Task: estimate the optB88-vdW result for NaAg4Br5 [I4/mmm] (+1.6% biaxial strain in the (001) plane).
Answer: calculated direct band gap 2.119 eV

Measurements on unstrained In2O3 (cubic, Ia-3) find a band gap of 2.8 eV.
Q: What does HSE06 hybrid DFT give for bixbyite In2O3 (-1.2% biaxial strain in the (001) plane)?
A: The calculated direct band gap is 2.667 eV.

Q: What does DD-RSH-CAM give for CsHF2 [R-3m]?
A: The calculated direct band gap is 12.98 eV.

Task: estimate the HISS result for Cd2Sn2As2BiSb [C2] (at 1 GPa).
Answer: calculated direct band gap 0.295 eV

Q: What does DFT (PBEsol) give for Cd7S4Se3 [R3m]?
A: The calculated direct band gap is 0.591 eV.

Q: What does HSE06+D3(BJ) give for SiSSe [C2/m]?
A: The calculated direct band gap is 3.596 eV.

Task: estimate the HSE06 hybrid DFT result for CdAlAsSe [R3m].
Answer: calculated direct band gap 1.962 eV

Task: estimate the evGW0@PBEsol result for GaAl3PAs3 [R3m].
Answer: calculated direct band gap 2.219 eV

Task: estimate the TASK result for CdAlPSe [R3m] (on the lattice of CdAlAsSe).
Answer: calculated direct band gap 2.732 eV

Task: estimate the DFT-LDA result for ordered In0.25Al0.75P0.5Sb0.5 [Cm].
Answer: calculated direct band gap 0.997 eV

Task: estimate the HSE06+D3 result for HgB2C8N8 [P-3m1].
Answer: calculated direct band gap 6.500 eV

Q: What does r2SCAN0 give for ordered BaSe0.5Te0.5 [P4/mmm]?
A: The calculated direct band gap is 3.385 eV and the energy relative to the R-3m phase is 26.84 meV per atom.